Calculated properties

Q: What does r2SCAN give for CsN3S2O4 in P21/c?
A: The bandgap pressure coefficient α_P is -27.5 meV/GPa, the computed derivative of the band gap with respect to ln V is 0.33 eV, the computed derivative of the smallest direct gap with respect to ln V is 0.17 eV and the bulk modulus −V(∂P/∂V) is 12.2 GPa.

Q: What does r2SCAN give for CsCrO3Cl in Pnma?
A: The bandgap pressure coefficient α_P is -29.9 meV/GPa, the computed derivative of the band gap with respect to ln V is 0.42 eV, the computed derivative of the smallest direct gap with respect to ln V is 0.49 eV and the bulk modulus −V(∂P/∂V) is 14.1 GPa.

Task: estimate the r2SCAN result for Sc2S3 in C2/c.
Answer: bandgap pressure coefficient α_P -48.1 meV/GPa, computed derivative of the band gap with respect to ln V 3.07 eV, computed derivative of the smallest direct gap with respect to ln V 2.91 eV and bulk modulus −V(∂P/∂V) 63.8 GPa

Q: What does r2SCAN give for SrAl12O19 in P63/mmc?
A: The bandgap pressure coefficient α_P is 30.1 meV/GPa, the computed derivative of the band gap with respect to ln V is -6.46 eV, the computed derivative of the smallest direct gap with respect to ln V is -6.46 eV and the bulk modulus −V(∂P/∂V) is 215 GPa.

Q: What does r²SCAN+rVV10 give for BaRbPS4 in Pnma?
A: The bandgap pressure coefficient α_P is -97.5 meV/GPa, the computed derivative of the band gap with respect to ln V is 2.33 eV, the computed derivative of the smallest direct gap with respect to ln V is 2.18 eV and the bulk modulus −V(∂P/∂V) is 23.9 GPa.

Q: What does r2SCAN give for Ag2NO3Cl in Pnma?
A: The bandgap pressure coefficient α_P is -69.4 meV/GPa, the computed derivative of the band gap with respect to ln V is 2.69 eV and the bulk modulus −V(∂P/∂V) is 38.8 GPa.

Q: What does r²SCAN+rVV10 give for CdAg2GeTe4 in I-4?
A: The bandgap pressure coefficient α_P is 44.5 meV/GPa, the computed derivative of the band gap with respect to ln V is -2.05 eV, the computed derivative of the smallest direct gap with respect to ln V is -2.05 eV and the bulk modulus −V(∂P/∂V) is 46.0 GPa.

Task: estimate the r²SCAN+rVV10 result for C4H13NO6P2Zn in P-1.
Answer: bandgap pressure coefficient α_P 102 meV/GPa, computed derivative of the band gap with respect to ln V -2.02 eV, computed derivative of the smallest direct gap with respect to ln V -1.78 eV and bulk modulus −V(∂P/∂V) 19.7 GPa

Q: What does r2SCAN give for AlPt2Ti2Sb in I-42d?
A: The bandgap pressure coefficient α_P is 5.9 meV/GPa, the computed derivative of the band gap with respect to ln V is -0.89 eV, the computed derivative of the smallest direct gap with respect to ln V is -0.89 eV and the bulk modulus −V(∂P/∂V) is 150 GPa.

Q: What does r²SCAN+rVV10 give for TlK2Rb3Br6 in C2/m?
A: The bandgap pressure coefficient α_P is -28.2 meV/GPa, the computed derivative of the band gap with respect to ln V is 0.49 eV, the computed derivative of the smallest direct gap with respect to ln V is 0.49 eV and the bulk modulus −V(∂P/∂V) is 17.3 GPa.

Q: What does r2SCAN give for IrCaNaH6 in F-43m?
A: The bandgap pressure coefficient α_P is 17.7 meV/GPa, the computed derivative of the band gap with respect to ln V is -0.83 eV, the computed derivative of the smallest direct gap with respect to ln V is -0.88 eV and the bulk modulus −V(∂P/∂V) is 47.1 GPa.

Q: What does r²SCAN+U give for SrCaNi(PO4)2 in P-1?
A: The bandgap pressure coefficient α_P is 12.3 meV/GPa, the computed derivative of the band gap with respect to ln V is -1.04 eV, the computed derivative of the smallest direct gap with respect to ln V is -1.03 eV, the fractional change in magnetic moment per fractional change in volume is -0.01 and the bulk modulus −V(∂P/∂V) is 84.5 GPa.

Task: estimate the r²SCAN+rVV10 result for C8H17NO2 in P21.
Answer: bandgap pressure coefficient α_P 49.3 meV/GPa, computed derivative of the band gap with respect to ln V -0.78 eV, computed derivative of the smallest direct gap with respect to ln V -0.80 eV and bulk modulus −V(∂P/∂V) 15.8 GPa

Q: What does r²SCAN+rVV10 give for C6H8AuN3 in C2/m?
A: The bandgap pressure coefficient α_P is -341 meV/GPa, the computed derivative of the band gap with respect to ln V is 4.77 eV, the computed derivative of the smallest direct gap with respect to ln V is 4.77 eV and the bulk modulus −V(∂P/∂V) is 14.0 GPa.

Task: estimate the r2SCAN result for ScBaBSe4 in P21/m.
Answer: bandgap pressure coefficient α_P -8.4 meV/GPa, computed derivative of the band gap with respect to ln V 0.36 eV, computed derivative of the smallest direct gap with respect to ln V -0.78 eV and bulk modulus −V(∂P/∂V) 43.1 GPa

Q: What does r2SCAN give for BiBaBS4 in C2/m?
A: The bandgap pressure coefficient α_P is -109 meV/GPa, the computed derivative of the band gap with respect to ln V is 2.57 eV, the computed derivative of the smallest direct gap with respect to ln V is 2.28 eV and the bulk modulus −V(∂P/∂V) is 23.5 GPa.

Task: estimate the r²SCAN+U result for Cr2Mg2O7 in C2/m.
Answer: bandgap pressure coefficient α_P 3.9 meV/GPa, computed derivative of the band gap with respect to ln V -0.49 eV, computed derivative of the smallest direct gap with respect to ln V -0.96 eV, fractional change in magnetic moment per fractional change in volume 0.48 and bulk modulus −V(∂P/∂V) 125 GPa

Q: What does r²SCAN+rVV10 give for BeZnTe2 in Pmn21?
A: The bandgap pressure coefficient α_P is -47.3 meV/GPa, the computed derivative of the band gap with respect to ln V is 2.65 eV, the computed derivative of the smallest direct gap with respect to ln V is 2.65 eV and the bulk modulus −V(∂P/∂V) is 56.2 GPa.

Task: estimate the r2SCAN result for Pd2SrS4 in P21/m.
Answer: bandgap pressure coefficient α_P 1.5 meV/GPa, computed derivative of the band gap with respect to ln V -0.08 eV and bulk modulus −V(∂P/∂V) 54.5 GPa

Q: What does r²SCAN+rVV10 give for BiCu3O8Se2Br in Pmmn?
A: The bandgap pressure coefficient α_P is 13.0 meV/GPa, the computed derivative of the band gap with respect to ln V is -0.88 eV, the computed derivative of the smallest direct gap with respect to ln V is -1.34 eV, the fractional change in magnetic moment per fractional change in volume is 0.07 and the bulk modulus −V(∂P/∂V) is 67.6 GPa.